DFT (PBE) predicts that Sn₃Si [R3m, rhombohedral] has a lattice constant a of 4.491 Å, a lattice constant c of 22.13 Å, a density of 4.952 g/cm³ and a mean distance to the nearest neighbour of 2.693 Å.
DFT (PBEsol) predicts that GaAl3N4 [P-43m] (at 4 GPa) has a lattice constant a of 4.381 Å, a density of 4.082 g/cm³, a mean distance to the nearest neighbour of 1.891 Å, a shortest distance from Ga to its first shell of neighbours of 1.937 Å, a longest distance from Ga to its first shell of neighbours of 1.937 Å and a change in volume of -1.921 %.
DFT (r2SCAN) gives Th₂Sn₃Bi₃ [R3̄m, rhombohedral] (ε_[0001] = +3%, uniaxial) a lattice constant a of 6.807 Å, a lattice constant c of 17.31 Å, a density of 10.38 g/cm³, a mean distance to the nearest neighbour of 3.404 Å, a shortest distance from Bi to its first shell of neighbours of 3.404 Å and a longest distance from Bi to its first shell of neighbours of 3.490 Å.
DFT (PBEsol) gives ZrTiCo2Si4 [Pm] (+1% biaxial strain in the (100) plane) a lattice constant a of 4.965 Å, a lattice constant b of 3.794 Å, a lattice constant c of 5.707 Å, a density of 5.705 g/cm³, a mean distance to the nearest neighbour of 2.413 Å and a shortest distance from Co to its first shell of neighbours of 2.332 Å.